r²SCAN run on a-InGaZnO4 (low density, 5.24 g/cc), Zn atom (bonded to 4 O at 1.96 to 2.01 Å), defect-free quenched configuration #7 (remark: such values missed their lab check; a learned potential made the glass; the sign means little, as η is near 1) finished: C_Q(⁶⁷Zn) = 15.6 MHz, ηQ = 0.98